First-principles data

DFT-HSE06 gives the (100) surface of AgCd2AlS4 (I-42m) (14.3 Å film) a theoretical minimum direct band gap of 2.323 eV.